heideite (FeTi2S4): calculated and measured properties

Curie temperature: expt.: 60.2 K | calculated: r2SCAN 389 K
Density: expt.: 3.95 g/cm³ (heideite) | calculated: r2SCAN 3.92 g/cm³; PBE 4.072 g/cm³